{"compound": "O2 Sn1", "system": "nanosheet, εyy = +2%, other strain components zero, y in-plane and ⊥ shortest lattice vector", "method": "rigid-ion Morse (force field)", "strain energy per atom [meV atom⁻¹]": 5.673, "uniaxial stress (tension positive) [N/m]": 2.933}
{"compound": "orthorhombic ordered Si0.5Ge0.5", "space_group": "Pmm2", "method": "PBE", "formation energy [eV per atom]": 0.02}